GGA-PBE predicts that rock-salt calcium sulfide (uniaxial [001] strain of +2%, laterally clamped) has a strain energy per atom of 3.116 meV per atom and a uniaxial normal stress (compression negative) of 2.176 GPa. SevenNet-l3i5 (machine-learned potential) gives B2 PdMn (Pm3̄m) ((001) plane strained biaxially by +0.5%) a strain energy per atom of 0.007 meV per atom and a mean in-plane stress σ∥ (positive = tensile) of 0.027 GPa. GGA-PBE gives MgZnSiGeO6 (R3) (+1% uniaxial strain along [0001], other dimensions held) a strain energy per atom of 0.763 meV per atom and a uniaxial normal stress (compression negative) of 2.729 GPa. PET-MAD-S 1.6 (machine-learned potential) gives TiSi₂O₆ (C222) ((100) plane strained biaxially by -2.25%) a strain energy per atom of 7.423 meV per atom and a mean in-plane stress σ∥ (positive = tensile) of -3.315 GPa. GGA-PBE gives In₃AlO₆ (R3) ((0001) plane strained biaxially by -0.8%) a strain energy per atom of 1.810 meV per atom and a mean in-plane stress σ∥ (positive = tensile) of -2.898 GPa. GGA-PBEsol predicts that NbTaP₂ (Imm2) (ε_biax = -3% in the (010) plane, all other strains zero) has a strain energy per atom of 44.45 meV per atom and a mean in-plane stress σ∥ (positive = tensile) of -15.87 GPa. r²SCAN gives a 2D sheet of Sn₃GeS₈ (uniaxial strain εxx = +1%, x ∥ shortest lattice vector) a strain energy per atom of 0.833 meV per atom and a σ2D (uniaxial, tensile positive) of 0.740 N/m. GGA-PBE predicts that GaIn₃O₆ (R3) ([0001]–[112̄0] shear strain: +3.6%) has a strain energy per atom of 2.948 meV per atom and a shearing stress of 2.092 GPa.